| Crystal | Symmetry | Theory | Remark | Energy of mixing from HgGeS and HgSiS in the Pmn21 structure [meV/atom] |
|---|---|---|---|---|
| monoclinic GeHg2S2Si | Pc, monoclinic | HSE | doubtful: it includes the strain energy of another functional's geometry | -0.279 |